Task: estimate the rev-vdW-DF2 result for orthorhombic BeNaB$_{4}$ (space group Cmcm, No. 63).
Answer: theoretical VBM–CBM gap 0.00 eV

Task: estimate the HSE06 hybrid DFT result for rhombohedral Hf$_{2}$InK$_{2}$O$_{2}$N$_{3}$ (space group R$\bar{3}$m, No. 166).
Answer: theoretical VBM–CBM gap 2.55 eV

Task: estimate the DD-RSH-CAM with spin-orbit coupling result for orthorhombic Ba$_{2}$SiO$_{4}$.
Answer: theoretical VBM–CBM gap 8.17 eV

Q: What does HSE06 hybrid DFT give for monoclinic Ga$_{2}$TlI$_{3}$ (space group P2$_{1}$/m, No. 11)?
A: The theoretical VBM–CBM gap is 2.24 eV.

Q: What does HSE06 hybrid DFT give for SnAs2 (space group Pbam)?
A: The theoretical VBM–CBM gap is 0.90 eV.

Q: What does HSE06 hybrid DFT give for monoclinic Co$_{3}$Na$_{3}$Ge$_{4}$O$_{14}$ (space group Cm, No. 8)?
A: The theoretical VBM–CBM gap is 4.70 eV.

Q: What does DD-r2SCANH with spin-orbit coupling give for trigonal GaInCu$_{2}$O$_{4}$ (space group P$\bar{3}$m1, No. 164)?
A: The theoretical VBM–CBM gap is 2.34 eV.

Task: estimate the r2SCAN meta-GGA result for cubic Al$_{4}$Ir$_{6}$OsTi$_{4}$ (space group P$\bar{4}$3m, No. 215).
Answer: theoretical VBM–CBM gap 0.00 eV

Q: What does DD-r2SCANH with spin-orbit coupling give for monoclinic Ti$_{2}$GaCuO$_{6}$ (space group C2/m, No. 12)?
A: The theoretical VBM–CBM gap is 2.41 eV.

Task: estimate the HSE06 hybrid DFT result for rhombohedral MoB$_{2}$S$_{4}$ (space group R3m, No. 160).
Answer: theoretical VBM–CBM gap 1.87 eV

Task: estimate the r2SCAN meta-GGA result for tetragonal CuPdDySi$_{2}$ (space group I$\bar{4}$m2, No. 119) (remark: 4f levels left out).
Answer: theoretical VBM–CBM gap 0.00 eV

Q: What does HSE06 hybrid DFT give for orthorhombic IrPt$_{2}$TeSe$_{5}$ (space group Pnma, No. 62)?
A: The theoretical VBM–CBM gap is 0.74 eV.

Q: What does r2SCAN+rVV10 give for monoclinic SbAsO$_{3}$ (space group P2$_{1}$/c, No. 14)?
A: The theoretical VBM–CBM gap is 3.62 eV.

Q: What does HSE06 hybrid DFT give for orthorhombic SnPbZn$_{2}$Cs$_{4}$ (space group Pmmn, No. 59)?
A: The theoretical VBM–CBM gap is 0.83 eV.

Q: What does r2SCAN+U give for Mg3WO6 (space group P21/c)?
A: The theoretical VBM–CBM gap is 3.22 eV.

Q: What does HSE06 hybrid DFT give for Rb3InAs2 (space group Ibam)?
A: The theoretical VBM–CBM gap is 1.06 eV.